ScPt₂Zn₃ (P6/mmm) by N12 → volume 16.0 Å³/atom